crystal	space group	theory	remark	highest zone-center phonon [cm-1]
zinc indium selenide (ZnIn₂Se₄)	P-42m	DFT-LDA	without LO-TO splitting	226
Co₂Ag₂Cu	I4mm	PET-OMat-S (machine-learned potential)	without LO-TO splitting	246
Ni₂Ag₂In₅Bi	P3m1	PET-OMat-S (machine-learned potential)	without LO-TO splitting	165
Cd₃HgZnS₅	R3m	SevenNet-0 (machine-learned potential)	without LO-TO splitting	297
Ce₃Co₂Zn₂	C2/m	PET-OMat-S (machine-learned potential)	without LO-TO splitting	197
LiAgPbN₂	P-4m2	SevenNet-l3i5 (machine-learned potential)	without LO-TO splitting	499
Sc₃Ru₂Ga	P4/mmm	HSE06 hybrid DFT	without LO-TO splitting	324
AgCu₄NiBi₂	Pm	PET-OMat-S (machine-learned potential)	without LO-TO splitting	207
Cd3Be5Te8	R3m	PET-MAD-S 1.6 (machine-learned potential)	without LO-TO splitting	483
WNiCoCu	F-43m	DFT (PBEsol)	without LO-TO splitting	250
CdTiGa₂	P4/mmm	DFT (PBEsol)	without LO-TO splitting	243
CdAu₄As₂	R-3m	PET-OMAD-S (machine-learned potential)	without LO-TO splitting	141
Nb₂Cu₃Ir	P6₃/mmc	MACE-MPA-0 (machine-learned potential)	without LO-TO splitting	330
LaAu₄Cd₃	P4/mmm	HSE06 hybrid DFT	without LO-TO splitting	181
FeRhPdGa	F-43m	DFT (PBEsol)	without LO-TO splitting	210
Ag2PdAu9	C2/m	MACE-MPA-0 (machine-learned potential)	without LO-TO splitting	141